First-principles data

Task: estimate the r2SCAN meta-GGA result for a neutral C vacancy (site 4 of 4) in Sn5C4Ge (Cm) (30-atom cell, from the pure elements) (remark: doubtful: it includes the strain energy of another functional's geometry).
Answer: E_f -0.16 eV

Q: What does PET-MAD-S 1.6 (machine-learned potential) give for a neutral sulfur vacancy (site 2 of 4) in hexagonal W3MoS8 (tungsten molybdenum sulfide) (P-6m2) (relative to the pure elements, supercell of 48 atoms) (remark: doubtful: it includes the strain energy of another functional's geometry)?
A: The E_f is 3.43 eV.

Q: What does SevenNet-0 (machine-learned potential) give for a neutral O interstitial in zinc-blende ZnS (F-43m) (32-atom cell, from the pure elements) (remark: doubtful)?
A: The E_f is 0.13 eV.

Q: What does PET-OMat-S (machine-learned potential) give for a neutral germanium vacancy (site 1 of 3) in trigonal Sn5SiGe6 (P31m) (relative to the pure elements, supercell of 36 atoms)?
A: The E_f is 1.76 eV.